According to r2SCAN, ZrP2 (space group Pnma, #62) has a minimum P–P interatomic distance of 2.36 Å and a d_NN(Zr–P) of 2.71 Å.
According to r²SCAN+U, a random solid solution of Sr3VTiO7 (space group I4/mmm, #139) has a mean absolute spin magnetic moment within V atomic spheres of 0.75 μB.
At the HSE06 level, the Y4Hf3O12 (112) surface (space group P-1, #2) (O-terminated, with O and 4 O beneath, from the bulk band edges) shows an ionization potential of 7.35 eV.
According to HSE06, the La2NiO3F2 (010) surface (space group Cccm, #66) (terminated by half a layer of O, with F beneath, from the bulk band edges) has an ionization potential of 6.55 eV.
At the HSE06 level, an interstitial hydrogen atom in Rb2TbYO4 (space group P-3m1, #164) (remark: 4f levels left out) shows a (+/-) defect level above the top of the valence band of 3.66 eV and a (+/-) defect level below the bottom of the conduction band of 1.65 eV.
At the r2SCAN level, the AgZn2GaO4 (101) surface (space group I-42m, #121) (terminated by half a layer of Ag, with O beneath) shows a surface energy of 0.93 J m⁻².
According to r²SCAN+U, a random alloy of CaV1.75Al0.25O4 (space group P21/c) has an average first-neighbour V–O interatomic distance of 2.04 Å and an average first-neighbour Al–O interatomic distance of 1.95 Å.
According to r2SCAN, magnesium incorporated on the aluminum sublattice neighboring a vacancy on the aluminum sublattice in wurtzite AlN (space group P63mc, #186) (remark: Mg_Al–v_Al(+2) can rearrange into a lower defect; the host may rearrange around Mg_Al–v_Al(+2); Mg_Al–v_Al can rearrange into a lower defect) has a (2+/0) defect level above the top of the valence band of -0.41 eV.